Task: estimate the HSE06 result for Ba2LaFeO6 (space group Fm-3m) (in the unit cell of Ba2ScFeO6).
Answer: ⟨dNN⟩ 2.032 Å and average distance from the La site to its 6 nearest neighbors 2.206 Å

Task: estimate the PBEsol result for Mg2Pt6C (space group Fm-3m).
Answer: isotropic Poisson ratio (VRH) 0.341, speed of sound (longitudinal, polycrystalline) 4.508 km/s, transverse acoustic velocity vT in polycrystalline form 2.212 km/s and θD from the mean sound velocity 304.2 K

Task: estimate the r²SCAN+rVV10 result for MnZn3Te4 (space group P-42m) (+1.6% isotropic strain within the (110) plane).
Answer: largest local magnetic moment (spin contribution) 4.530 μB

Q: What does PBEsol give for MgScIrPb (space group F-43m)?
A: The ΔHf is -0.31 eV per atom.

Task: estimate the MACE-MPA-0+D3(BJ) (machine-learned potential) result for ScZrTaO6 (space group P42nm) (+1.2% biaxial strain in the (001) plane).
Answer: strain energy 3.744 meV per atom and mean in-plane stress (negative in compression) 3.980 GPa

Task: estimate the PBEsol result for ordered FrBr0.75I0.25 (space group Cmmm).
Answer: isotropic shear modulus μ (Hill approximation) 4.95 GPa, Hill Young's modulus EH 13.00 GPa, isotropic Poisson ratio (VRH) 0.313, speed of sound (longitudinal, polycrystalline) 1.897 km/s and transverse acoustic velocity vT in polycrystalline form 0.990 km/s

Q: What does TPSS give for Pt4Al7Sn (space group P-43m) (remark: doubtful: it includes the strain energy of another functional's geometry)?
A: The mixing energy relative to PtSn2 and PtAl2 in the Fm-3m structure is 15.69 meV per atom.

Task: estimate the r2SCAN result for FeNi5Te6 (space group R-3) (remark: doubtful).
Answer: volume 19.1 Å^3/atom

Task: estimate the TM result for ScGaAlN3 (space group P3m1).
Answer: volume 9.7 Å^3/atom

Q: What does vdW-DF-C09 give for IrCd2 (space group Fm-3m) (in the unit cell of IrIn2) (remark: without LO-TO splitting)?
A: The ω_max(Γ) is 144 cm-1.

Q: What does PBEsol give for Rb2MnGeS4 (space group I-42m)?
A: The ΔHf is -0.82 eV per atom.

Task: estimate the PBEsol result for Ti3InB4 (space group Pmmm).
Answer: K0 181 GPa

Q: What does PET-MAD-S 1.6 (machine-learned potential) give for ordered Cs0.75Na0.25Au (space group Pm-3m)?
A: The K0 is 13 GPa.

Task: estimate the HSE06 result for K2MnCl4Br2 (space group I4/mmm) (+2.4% isotropic strain within the (001) plane).
Answer: volume 29.0 Å^3/atom

Q: What does SevenNet-l3i5+D3(BJ) (machine-learned potential) give for LiNaCl2 (space group I-42d)?
A: The isotropic shear modulus μ (Hill approximation) is 4.71 GPa, the Hill Young's modulus EH is 13.19 GPa, the elastic stiffness coefficient c11 is 32.27 GPa, the elastic stiffness coefficient c12 is 22.84 GPa, the elastic stiffness coefficient c13 is 22.40 GPa and the elastic stiffness coefficient c33 is 20.84 GPa.

Task: estimate the r2SCAN result for ordered CsRb0.5K0.5ClF (space group P2/m) (remark: doubtful).
Answer: harmonic mean of the directional hole effective masses 4.803 m₀

Q: What does LDA give for ordered In0.75Al0.25P0.5As0.5 (space group R3m) (remark: doubtful: it includes the strain energy of another functional's geometry)?
A: The ΔHf is -0.27 eV per atom.

Task: estimate the HSE06 result for Ca2AuSb (space group Fm-3m).
Answer: theoretical direct band gap 0.357 eV

Task: estimate the PBEsol result for tetragonal BaWO4 (+1% isotropic strain within the (001) plane).
Answer: strain energy 1.094 meV per atom and mean in-plane stress (negative in compression) 1.050 GPa

Q: What does r2SCAN give for ordered Hf0.75Zr0.25O2 (space group P1)?
A: The average high-frequency dielectric constant is 4.620 and the directionally averaged long-wavelength refractive index is 2.149.

Task: estimate the GLLB-SC result for zinc-blende BP (-3.6% axial strain along [001] at fixed cross-section).
Answer: theoretical band gap Eg 0.98 eV
As measured, unstrained BP (zincblende, F-43m) has a band gap of 2.1 eV (300 K).

Q: What does PET-OMAD-S (machine-learned potential) give for NbMo (space group Imma)?
A: The isotropic shear modulus μ (Hill approximation) is 65.64 GPa, the Hill Young's modulus EH is 177.6 GPa, the energy relative to the CsCl-type phase is 0.43 meV per atom, the isotropic Poisson ratio (VRH) is 0.353, the speed of sound (longitudinal, polycrystalline) is 5.484 km/s and the transverse acoustic velocity vT in polycrystalline form is 2.615 km/s.

Task: estimate the HSE06 result for ZnAlPSe (space group R3m).
Answer: theoretical band gap Eg 2.93 eV

Task: estimate the MACE-MPA-0 (machine-learned potential) result for Ba2SrRuO6 (space group R-3) (remark: not the ground state).
Answer: isotropic shear modulus μ (Hill approximation) 14.92 GPa, Hill Young's modulus EH 42.57 GPa, elastic stiffness coefficient c11 130.6 GPa, elastic stiffness coefficient c12 85.11 GPa, elastic stiffness coefficient c13 73.62 GPa and elastic stiffness coefficient c33 139.9 GPa

Task: estimate the r2SCAN result for NiWS4 (space group P2/c) (remark: without LO-TO splitting).
Answer: ω_max(Γ) 427 cm-1

Q: What does N12 give for Ta3AlC2 MAX phase (under uniaxial strain of +1.5% in the [1-100] direction)?
A: The electronic DOS in a window of about ±0.4 eV centered on the Fermi energy is 0.218 states/eV per atom.

Task: estimate the PBEsol result for YGa3 (space group Pm-3m) (in the unit cell of YAl3).
Answer: theoretical band gap Eg 0.00 eV

Task: estimate the r2SCAN result for Y3Rh2Ag (space group P4/mmm) (on the lattice of Sc3Rh2Ag).
Answer: intrinsic resistivity at 300 K 13.0 uOhm cm

Task: estimate the PBEsol result for Ag2Au (space group I4/mmm) (+1% isotropic strain within the (001) plane) (remark: without LO-TO splitting).
Answer: ω_max(Γ) 162 cm-1

Q: What does HSE06 give for tetragonal SiS2 (space group I-42d) (+1.6% isotropic strain within the (001) plane)?
A: The theoretical direct band gap is 4.434 eV.

Q: What does EAM (force field) give for TaW4 (space group R-3m) (+1% isotropic strain within the (11-20) plane)?
A: The strain energy is 4.902 meV per atom and the mean in-plane stress (negative in compression) is 4.752 GPa.

Task: estimate the r2SCAN result for Au2GeSSe2 (space group Imm2).
Answer: ΔHf -0.04 eV per atom